First-principles data

With r²SCAN on r²SCAN+rVV10 geometries, we obtain for a C atom (bonded to 3 H and Hf) of intact adsorbed Hf(MeCp)2Me(OMe) on a-Al2O3 functionalized with OH at 7.2 groups/nm² (coverage 0.45 per nm²) (remark: one small patch, and a learned potential made the glass; the surface is metastable, as it has a lower form; a bond of the surface opens) a ground-state Bader charge of C of -0.46 e, a Q_Bader of C (final state, incl. core-hole charge) of -1.20 e and a ΔN_Bader of the adsorbate (core-hole state minus ground state, overestimates charge transfer) of 0.08.
Calculations on a surface C atom (bonded to 3 Si, and to C of the adsorbate; 0.1 Å above the adsorbate-free surface's top heavy atom) beside intact adsorbed acetylacetone (enol) on clean 4H-SiC (11-20) (coverage 0.93 per nm²) with r²SCAN on r²SCAN+rVV10 geometries (remark: at best metastable, as a reacted form is lower) yield a ground-state Bader charge of C of -2.06 e and a Q_Bader of C (final state, incl. core-hole charge) of -1.99 e.
With r²SCAN on r²SCAN+rVV10 geometries, we obtain for a C atom (bonded to H and 2 C; one of 3 alike) of intact adsorbed pyridine on clean h-La2O3(0001) surface (coverage 0.83 per nm²) a ground-state Bader charge of C of -0.09 e and a CLS_max − CLS_min for C 1s over like atoms (initial state) of 0.33 eV.
With r²SCAN on r²SCAN+rVV10 geometries, we obtain for a C atom (in C8H19N2OW; bonded to N and 3 C; one of 2 alike) of the adsorbed product of the step O-W(NtBu)2(NMe2)* + H2O → O-W(NtBu)2(OH)* + HNMe2 (earlier: W(NtBu)2(NMe2)2 binds at O-H and loses NMe2 as HNMe2) on HfO2(-111) (monoclinic, hydroxylated, 2.3 terminal OH nm⁻² + 2.3 bridging OH nm⁻²) (coverage 0.76 per nm²) (remark: the product may have lower forms) a ground-state Bader charge of C of 0.39 e, a Q_Bader of C (final state, incl. core-hole charge) of -0.68 e, a ΔN_Bader of the adsorbate (core-hole state minus ground state, overestimates charge transfer) of 0.18 and a CLS_max − CLS_min for C 1s over like atoms (initial state) of 0.31 eV.